additional strontium atom in the amorphous Si2N2O matrix, q = +1, average of the lowest-energy sites of the cells by DFT-r2SCAN (remark: this method missed its lab check; a learned potential made the glass; charge or spin leaves the guest in some cells; the guest binds to a flaw of the glass in some cells) => shortest Sr–X distance (X = any atom) 2.36 angstrom